Simulation summary

Formula  Symmetry  System  Method  Remark  Result
low-density a-InGaZnO₄ (ρ = 5.24 g/cm³)  -  O atom (bonded to 2 In and 2 Zn; to 2 In, 1 Ga and 1 Zn without the defect; 3.61 Å from the defect) at an O vacancy (charge 0; the missing O was bonded to 2 Ga and 1 Zn; nearest metals Zn at 1.5 Å, Ga at 1.5 Å, Ga at 2.6 Å, In at 3.3 Å and In at 3.8 Å)  LAK on r²SCAN geometries  such values missed their lab check; a learned potential made the glass; includes a lasting rearrangement of the glass  nuclear quadrupole coupling constant C_Q of ¹⁷O 2.67 MHz
Al(N(CH3)2)(CH3) adsorbed on Mo(321)  -  -  rev-vdW-DF2  -  q_ads (Bader) 0.04 e; ΔWF on adsorption, 1.11 nm² per adsorbate -0.44 eV; highest harmonic wavenumber of the adsorbate 2988 cm-1
TiO₂ in non-crystalline form  -  reaction Ti-O + H2 → Ti-H + H-O of one molecule with one Ti-O bond, one site chosen for a low-lying TS, d(Ti–O) = 1.83 Å, ∠Ti–O–Ti = 146°, 6 O on the attacked Ti, 2 Ti on the leaving O  r²SCAN on r²SCAN+rVV10 geometries  barely checked against measurements; a learned potential made the glass; other bonds change too; probably about 0.2 eV too low, to judge by coupled cluster on molecules; the search is unsure in glasses with a metal; reducing the cations instead may be far more favourable; the attacked bond doesn't fully break; a higher saddle may lie on the way  relative TS energy ΔE_TS (w.r.t. the gas-phase reactant and guest-free glass) 1.30 eV; E_act with respect to the molecule's most favorable state next to the bond 0.87 eV
single Cu atom adsorbed at a close-packed step of Ta(110)  -  -  DFT (PBEsol)  -  adatom energy at the step bottom relative to the terrace -0.402 eV
CoSi2  Fm-3m  Mg migration by the interstitial mechanism  DFT (r2SCAN)  -  q_Bader(Mg) at the transition state 1.63 e; magnetic moment of Mg at the transition state 0.0 μ_B; relaxation volume ΔV_rel at the transition state 18.8 Å³; d_min(Mg-Si) at the TS 2.46 Å; d_min(Mg-Co) at the TS 2.59 Å
amorphous mixed oxide of indium, gallium and zinc in the atomic proportions 2:1:1  -  O atom (neighbours Zn at 1.92 Å (which has 4 O), Zn at 1.95 Å (4 O), In at 2.15 Å (6 O), Ga at 2.19 Å (5 O); 3.09 Å from the defect) at an O vacancy holding one H (charge +1; as H on metal; the missing O was bonded to 1 Ga and 2 Zn; nearest metals Ga at 1.9 Å, Zn at 2.0 Å, Zn at 2.8 Å, Zn at 3.0 Å and Zn at 3.3 Å)  LAK ΔSCF on r²SCAN geometries  not checked against measurements; a learned potential made the glass; without the cell's charged background, about 0.2 eV higher per unit of positive charge  O 1s XPS binding energy shift vs. the mean over O atoms in the defect-free film -0.20 eV
ferroelectric orthorhombic hafnium oxide  -  Hᵢ-C_O complex, charge -3, at a 4-fold site of O, C1 symmetry, local vibrational mode: the 3rd highest of 4  PBEsol at r²SCAN's lattice  -  mode frequency (harmonic) 1023 cm-1
gaseous Ge(OMe)2  -  -  PBE0-D3(BJ)  -  shortest center-to-ligand Ge-O distance 1.767 Å; d_max(Ge-O), center to ligand 1.793 Å; IAO atomic charge at the Ge centre 0.82 e; atoms-in-molecules (AIM) charge of the central Ge atom 1.27 e
titanium at the (112̄2)[11̄00] symmetric tilt grain boundary in hcp ruthenium  -  Γ = 1/0.95 atoms/nm²  DFT (r2SCAN)  only its sign was checked against measurements; the host has moments that may be an artifact  Rice-Wang change in cleavage work per impurity atom (negative when embrittling), impurity at its minimum-energy site on either cleaved surface -0.21 eV; change in work of separation per unit area (solute at its most stable site on either fracture surface) -0.04 J/m2
wet-chemical Si-H bond oxidation by aqueous PAA (peracetic acid) in a SiH₂(SiH₃)-H cluster representing silicon  -  1 M etchant, +3 explicit H2O, multi-step oxidation  ωB97M-V/C-PCM//B3LYP-D4  this method missed its lab check  reactant-complex free energy at 25 °C, referenced to the free reactants 34.3 kJ/mol; G(TS1) − G(separated reactants) for Si–O formation at 25 °C 142.1 kJ/mol; G_rel of the intermediate (adduct, 25 °C, separated reactants as reference) 117.0 kJ/mol; G(TS2) − G(separated reactants) for H–O bond making, Si–H and O–O bond breaking and H transfer at 25 °C 153.9 kJ/mol; Gibbs free energy of the product complex relative to the separated reactants at 25 °C -387.1 kJ/mol
CH₃(ads) → CH₂(ads) + H(ads) on the Pt(111) surface  -  -  harmonic transition-state theory on optB88-vdW//rev-vdW-DF2  the same calculation in rev-vdW-DF2 missed its lab check on barriers  log10(k_f/s⁻¹) at 200 °C 4.2; log10(k_f/s⁻¹) at 300 °C 5.6; log10(k_f/s⁻¹) at 400 °C 6.5; log10 k_b (s⁻¹ per site, unit coverages) at 300 °C 7.4
Cl-covered Si(001)-2×1  -  reaction GeCl2(g) + Cl* → GeCl3* (insertion in a surface bond) at a surface Ge atom next to Ge, 2.36 nm² cell  transition-state theory on ωB97M-V//r²SCAN+rVV10  not checked against measurements  log10(k/s⁻¹) from the adsorbed state at 800 °C 7.8; log10(k/s⁻¹) from the adsorbed state at 1000 °C 8.4
Cu  Fm-3m  interstitial F, in the lowest form on its migration path  RPBE  the same calculation in PBEsol missed its lab check  isotropic elastic dipole (positive for lattice expansion) 14.3 eV
o-Hf₀.₅Zr₀.₅O₂ (Pca2₁, polar)  -  (111) film, -1% biaxial strain, Hf₁₆Zr₁₆O₆₄ SQS cell, single domain, axis 1 = long axis, axis 3 ∥ P (fluorite reference)  DFT (r2SCAN)  not checked against measurements  piezoelectric stress constant e33 -1.50 C/m²; piezoelectric stress constant e31 -1.58 C/m²; piezoelectric stress constant e32 -1.65 C/m²; piezoelectric stress constant e15 -0.23 C/m²; piezoelectric stress constant e24 0.70 C/m²
diamond cubic silicon  -  point defect Mn_Si, charge -1, spin 2, about Cs symmetry, nucleus: Si with 4 Si at 2.33 to 2.36 Å, 3.87 Å from the atom with the most spin, mean of 2 alike  r²SCAN on HSE06 geometries  may be spin-contaminated; the isotropic part lacks core polarization  ²⁹Si isotropic hf coupling (A_xx + A_yy + A_zz)/3 -5.16 MHz; ²⁹Si anisotropic hyperfine parameter b (with A∥ = a + 2b) -0.39 MHz
indium gallium oxide (amorphous, 1 In per 2 Ga)  -  O atom (of a hydroxyl; neighbours Ga at 1.87 Å (which has 5 O), In at 2.18 Å (6 O); H at 0.984 Å; 0.98 Å from the defect) at interstitial H (charge +1; as a hydroxyl; nearest metals Ga at 2.5 Å, Ga at 2.6 Å, In at 2.7 Å, Ga at 2.7 Å and In at 2.9 Å)  HSE06 on r²SCAN geometries  such values missed their lab check; a learned potential made the glass; includes a lasting rearrangement of the glass  nuclear quadrupole coupling constant C_Q of ¹⁷O 6.81 MHz; electric-field-gradient (EFG) asymmetry η 0.37
the aqueous oxidation of the Si-H bond of Si(SiH3)3-H (a cluster model of silicon) by HOCl  -  3 further explicit waters, etchant at 1 mol/L, one-step oxidation  r²SCAN-D4/SMD//B3LYP-D4  this method missed its lab check; the change with temperature is unreliable; B3LYP-D4 and ωB97M-V disagree, so the saddle may be misplaced  log10 of the Eyring rate constant per bond (s⁻¹) at 80 °C and 1 M etchant -0.3
amorphous Si3N4 with 4.3 NH2 and 4.3 NH per nm²  -  reaction N-H* + MoCp2H2 → N-MoH2(C5H5)* + CpH (MoCp2H2 = bis(cyclopentadienyl)dihydridomolybdenum) at a full inhibitor layer of acetylacetone (enol) (bound by Hacac + NH2* → C5H7O2* + NH3; 3.4 per nm²), less one molecule per cell,, 1.16 nm² cell  r²SCAN+rVV10  not checked against measurements; a spectator ligand has slipped on or left its metal; its edge-sharing tetrahedra may be unusually reactive; one patch of a glass that a learned potential made; the slab has a lower form  transition-state energy relative to the separated reactants 2.63 eV; activation barrier relative to the adsorbed state 3.38 eV; inhibitor-induced shift in transition-state energy (inhibited minus uninhibited surface, each at its best site) 1.23 eV
amorphous In-Ga-Zn oxide (In:Ga:Zn = 5:1:6)  -  Zn atom (neighbours O at 1.88, 1.93, 1.98 and 2.07 Å; nearest metal Zn at 2.74 Å; 4.34 Å from the defect) at interstitial H (charge 0; as H on metal; nearest metals Zn at 1.7 Å, Zn at 2.0 Å, Zn at 2.5 Å, In at 2.6 Å and Zn at 3.0 Å)  HSE06 on r²SCAN geometries  a learned potential made the glass; the structure isn't a minimum in HSE06; this form is never the stable one in HSE06  l = 0 component of the spin population in the atom's PAW augmentation sphere -0.002 electrons; p-projected spin density integrated over the atomic PAW sphere 0.004 electrons; spin-up minus spin-down d occupation in the atom's PAW sphere 0.012 electrons
gallium arsenide (GaAs)  F4̄3m  substitutional P on the As sublattice at an anti-phase boundary on (110), slid along the fault plane from the ideal geometry, net charge 0, vs. the equivalent bulk site  HSE06 on r²SCAN geometries (VASP)  not checked against measurements; the reference site may not be converged  site energy at 1.1 Å from the fault center with 1 As and 3 Ga neighbors 0.025 eV; relative energy of the site adjacent to 4 gallium atoms at a distance of 3.0 Å from the middle of the fault -0.023 eV
beta-Ga2O3  C2/m  interstitial Ga, charge +3, on the Ga site with 6 O at 1.94 to 2.08 Å, atom: O with 4 Ga at 1.87 to 2.18 Å, 1.9 Å from the defect  r²SCAN ΔSCF  such values missed their lab check  O 1s BE shift referenced to the same crystallographic site in the pristine host 1.35 eV; O 1s BE shift referenced to the mean over O sites in the pristine host 1.45 eV; initial-state component of the oxygen 1s XPS chemical shift, referenced to the same crystallographic site in the defect-free host 1.45 eV; final-state term of the O 1s CLS (referenced to the equivalent site in the defect-free bulk) -0.10 eV
α-aluminum fluoride  R3̄c  point defect Crᵢ  r²SCAN with HSE06 band edges  a lower state may be missing; an unsure finite-size correction; such peaks were too low in GaN  emission peak energy for radiative hole capture in charge state +1 3.93 eV
Cl-adsorbed TiN(100) (θ = 8.4 Cl/nm², initially adsorbate-free surface)  -  0.71 nm² slab cell  r²SCAN+rVV10  -  mean atoms-in-molecules (AIM) charge by Bader partitioning for added Cl with Ti coordination number 1 -0.50 e; mean Cl-Ti bond length for added Cl bonded to 1 Ti 2.210 Å
SiH₃I_ads → SiH₃_ads + I_ads on silicon-terminated TaSi₂(101̄2)  -  -  optB88-vdW//rev-vdW-DF2  not checked against measurements; the surface itself rearranges  reaction energy E_rxn, non-interacting separate adsorbates -1.39 eV